Q: What does DFT-HSE06 give for rhombohedral BiBaO3 (remark: doubtful: the cell's symmetry or starting geometry may have kept it from a lower structure)?
A: The computed minimum direct energy gap is 2.053 eV.

Task: estimate the DFT-HSE06 result for rhombohedral ZnSe [R3m, no. 160].
Answer: computed minimum direct energy gap 2.361 eV
Measurements on ZnSe (zincblende, F-43m) find a band gap of 2.67 eV.

Q: What does DD-r2SCANH give for rhombohedral SiI3 [R-3, no. 148]?
A: The computed minimum direct energy gap is 5.031 eV.

Q: What does DFT-HSE06 give for Bi2GeO5 [Cmc21] (+3% biaxial strain in the (001) plane, other dimensions held)?
A: The computed minimum direct energy gap is 3.816 eV.
As measured, Bi2GeO5 (orthorhombic, Cmc21) has an optical gap of 3.35 eV (powder, nanostructure, from absorption edge near 370 nm, nanosheet microflowers, UV-vis diffuse reflectance).